DFT results

Compound  Symmetry  System  expt.  Theory  Result
tungsten diarsenide (WAs2)  I4/mcm, tetragonal  -  -  rev-vdW-DF2  lowest optical phonon at the zone centre (negative if imaginary) 86.89 cm⁻¹
wurtzite zinc(II) oxide  P63mc, hexagonal  sheared by +1.5% between the [11-20] and [1-100] axes  unstrained ZnO (P63mc): hole mass 0.59 m_e (overall value)  TASK  hole mass (harmonic mean over directions) 0.804 m_e